Calculated properties

crystal; symmetry; system; functional; result
trisilicon tetranitride (Si3N4); -; lattice N atom given an initial recoil energy, 182-atom β-Si3N4 cell at 0 K, struck atom outside the threefold axes with 3 bonds to Si, momentum tilted approx. 3° from [0001] and 34° from the direction of a bonded neighbour, N atom at forward distance 2.9 Å and lateral offset 0.1 Å; r²SCAN molecular dynamics; "maximum PKA displacement at a recoil energy of 27.1 eV 2.48 Å; maximum PKA displacement at a recoil energy of 29.7 eV 2.44 Å"
magnesium monoxide (MgO); #225; lattice O atom given an initial recoil energy, T = 0 K, N = 184 atoms, CN = 6 (Mg), PKA direction [-0.24 -0.73 1], 37° off the PKA→Mg bond vector, impact parameter b = 0.7 Å to O 2.9 Å ahead; r²SCAN molecular dynamics; "maximum PKA displacement at a recoil energy of 11.9 eV 1.36 Å; maximum PKA displacement at a recoil energy of 17.2 eV 1.85 Å; maximum PKA displacement at a recoil energy of 20.6 eV 2.27 Å; maximum PKA displacement at a recoil energy of 22.6 eV 2.83 Å; maximum PKA displacement at a recoil energy of 24.8 eV 3.31 Å"
Al2O3; -; recoiling O atom, corundum structure, bonded to 4 Al, 190-atom cell at 0 K, kicked along [0.96 -1 0.04 0.74], 29° from pointing at a bonded neighbour, on a line that passes 0.8 Å from the O atom 2.6 Å ahead; r²SCAN molecular dynamics; "maximum PKA displacement at a recoil energy of 42.8 eV 2.48 Å; maximum PKA displacement at a recoil energy of 46.9 eV 2.97 Å; maximum PKA displacement at a recoil energy of 51.4 eV 3.08 Å"